Simulation summary

a-InGaZnO4 (cooling rate 270 K/ps), In atom (bonded to 5 O at 2.03 to 2.20 Å) (the higher in coupling of 2 such), pristine structure from quench run 3
functional: LAK on r²SCAN geometries
remark: such values missed their lab check, which had only other elements; a learned potential made the glass
¹¹⁵In quadrupolar coupling constant C_Q: 215 MHz

reaction [Ta(C2O4)(OH)3(H2O)] + C2H2O4 ⇌ [TaO(C2HO4)(C2O4)(H2O)2] + H2O in aqueous solution, ligand, in any protonation state: oxalate
functional: r²SCAN-D4/SMD//B3LYP-D4 with 12 explicit outer waters
remark: not checked against measurements, and ωB97M-V/SMD's mean absolute error on binding constants is 1.8 log units
logarithmic equilibrium constant log K at 25 °C: 2.9